crystal  system  method  remark  result
gaseous IrCp(PMe3)  name: (cyclopentadienyl)(trimethylphosphine)iridium  G0W0@ωB97X-D3(BJ)//ωB97X-D3(BJ)  not checked against measurements  binding energy of occupied level 1 (counted from the highest, with levels of like energy grouped) 6.1 eV; binding energy of occupied level 2 (counted from the highest, with levels of like energy grouped) 6.2 eV; binding energy of occupied level 3 (counted from the highest, with levels of like energy grouped) 6.8 eV; binding energy of occupied level 4 (counted from the highest, with levels of like energy grouped) 7.0 eV; binding energy of occupied level 5 (counted from the highest, with levels of like energy grouped) 7.5 eV; binding energy of occupied level 6 (counted from the highest, with levels of like energy grouped) 7.8 eV
gaseous Ru(CO)(CNMe)  name: carbonyl(methyl isocyanide)ruthenium  G0W0@ωB97X-D3(BJ)//ωB97X-D3(BJ)  not checked against measurements; a ground state's spin is unsure  binding energy of occupied level 1 (counted from the highest, with levels of like energy grouped) 6.4 eV; binding energy of occupied level 2 (counted from the highest, with levels of like energy grouped) 7.5 eV; binding energy of occupied level 3 (counted from the highest, with levels of like energy grouped) 7.8 eV; binding energy of occupied level 4 (counted from the highest, with levels of like energy grouped) 8.6 eV; binding energy of occupied level 5 (counted from the highest, with levels of like energy grouped) 12.2 eV; binding energy of occupied level 6 (counted from the highest, with levels of like energy grouped) 14.0 eV
gaseous InF3(PMe3)  name: trifluoro(trimethylphosphine)indium  G0W0@ωB97X-D3(BJ)//ωB97X-D3(BJ)  -  binding energy of occupied level 1 (counted from the highest, with levels of like energy grouped) 10.9 eV
gaseous WF2  name: tungsten difluoride  G0W0@ωB97X-D3(BJ)//ωB97X-D3(BJ)  not checked against measurements; a ground state's spin is unsure  binding energy of occupied level 1 (counted from the highest, with levels of like energy grouped) 8.0 eV; binding energy of occupied level 2 (counted from the highest, with levels of like energy grouped) 9.5 eV; binding energy of occupied level 3 (counted from the highest, with levels of like energy grouped) 9.8 eV; binding energy of occupied level 4 (counted from the highest, with levels of like energy grouped) 15.9 eV; binding energy of occupied level 5 (counted from the highest, with levels of like energy grouped) 16.0 eV; binding energy of occupied level 6 (counted from the highest, with levels of like energy grouped) 16.6 eV
gaseous ZnPh2  name: diphenylzinc  G0W0@ωB97X-D3(BJ)//ωB97X-D3(BJ)  -  binding energy of occupied level 1 (counted from the highest, with levels of like energy grouped) 9.0 eV
gaseous V(NEtMe)2  name: bis(ethylmethylamido)vanadium  G0W0@ωB97X-D3(BJ)//ωB97X-D3(BJ)  not checked against measurements  binding energy of occupied level 1 (counted from the highest, with levels of like energy grouped) 6.9 eV; binding energy of occupied level 2 (counted from the highest, with levels of like energy grouped) 7.0 eV; binding energy of occupied level 3 (counted from the highest, with levels of like energy grouped) 7.0 eV; binding energy of occupied level 4 (counted from the highest, with levels of like energy grouped) 7.1 eV; binding energy of occupied level 5 (counted from the highest, with levels of like energy grouped) 7.4 eV; binding energy of occupied level 6 (counted from the highest, with levels of like energy grouped) 7.8 eV
gaseous HfPh(OMe)3  name: trimethoxo(phenyl)hafnium  G0W0@ωB97X-D3(BJ)//ωB97X-D3(BJ)  not checked against measurements  binding energy of occupied level 1 (counted from the highest, with levels of like energy grouped) 8.7 eV; binding energy of occupied level 2 (counted from the highest, with levels of like energy grouped) 9.2 eV; binding energy of occupied level 3 (counted from the highest, with levels of like energy grouped) 10.2 eV; binding energy of occupied level 4 (counted from the highest, with levels of like energy grouped) 10.7 eV; binding energy of occupied level 5 (counted from the highest, with levels of like energy grouped) 11.2 eV; binding energy of occupied level 6 (counted from the highest, with levels of like energy grouped) 11.6 eV
gaseous FeBr2(CO)4  name: dibromotetracarbonyliron  G0W0@ωB97X-D3(BJ)//ωB97X-D3(BJ)  not checked against measurements  binding energy of occupied level 1 (counted from the highest, with levels of like energy grouped) 9.2 eV; binding energy of occupied level 2 (counted from the highest, with levels of like energy grouped) 9.9 eV; binding energy of occupied level 3 (counted from the highest, with levels of like energy grouped) 10.6 eV; binding energy of occupied level 4 (counted from the highest, with levels of like energy grouped) 10.8 eV; binding energy of occupied level 5 (counted from the highest, with levels of like energy grouped) 11.0 eV; binding energy of occupied level 6 (counted from the highest, with levels of like energy grouped) 11.4 eV
gaseous ReCl5  name: rhenium pentachloride  G0W0@ωB97X-D3(BJ)//ωB97X-D3(BJ)  not checked against measurements  binding energy of occupied level 1 (counted from the highest, with levels of like energy grouped) 9.7 eV; binding energy of occupied level 2 (counted from the highest, with levels of like energy grouped) 11.0 eV; binding energy of occupied level 3 (counted from the highest, with levels of like energy grouped) 11.3 eV; binding energy of occupied level 4 (counted from the highest, with levels of like energy grouped) 11.6 eV; binding energy of occupied level 5 (counted from the highest, with levels of like energy grouped) 11.7 eV; binding energy of occupied level 6 (counted from the highest, with levels of like energy grouped) 12.6 eV
gaseous SnF3Cl  name: chlorotrifluorotin  G0W0@ωB97X-D3(BJ)//ωB97X-D3(BJ)  -  binding energy of occupied level 1 (counted from the highest, with levels of like energy grouped) 13.6 eV
gaseous Rh(CO)2  name: dicarbonylrhodium  G0W0@ωB97X-D3(BJ)//ωB97X-D3(BJ)  not checked against measurements  binding energy of occupied level 1 (counted from the highest, with levels of like energy grouped) 8.0 eV; binding energy of occupied level 2 (counted from the highest, with levels of like energy grouped) 8.4 eV; binding energy of occupied level 3 (counted from the highest, with levels of like energy grouped) 9.0 eV; binding energy of occupied level 4 (counted from the highest, with levels of like energy grouped) 9.3 eV; binding energy of occupied level 5 (counted from the highest, with levels of like energy grouped) 9.8 eV; binding energy of occupied level 6 (counted from the highest, with levels of like energy grouped) 10.1 eV
gaseous B(NH2)(NHtBu)2  name: aminobis(tert-butylamino)borane  G0W0@ωB97X-D3(BJ)//ωB97X-D3(BJ)  -  binding energy of occupied level 1 (counted from the highest, with levels of like energy grouped) 8.2 eV; binding energy of occupied level 2 (counted from the highest, with levels of like energy grouped) 8.7 eV; binding energy of occupied level 3 (counted from the highest, with levels of like energy grouped) 10.8 eV; binding energy of occupied level 4 (counted from the highest, with levels of like energy grouped) 11.4 eV; binding energy of occupied level 5 (counted from the highest, with levels of like energy grouped) 12.1 eV; binding energy of occupied level 6 (counted from the highest, with levels of like energy grouped) 12.4 eV
gaseous AlBr3(C2H4)  name: tribromo(ethylene)aluminium  G0W0@ωB97X-D3(BJ)//ωB97X-D3(BJ)  -  binding energy of occupied level 1 (counted from the highest, with levels of like energy grouped) 10.4 eV